According to PBEsol, CN3Nb2Ta2 (space group Pm, monoclinic) has an intrinsic resistivity at 300 K of 20 μΩ·cm.

At the r2SCAN level, B4ScTi (space group P6/mmm, hexagonal) (remark: doubtful: two programs disagree under PBEsol) shows an intrinsic resistivity at 300 K of 7 μΩ·cm.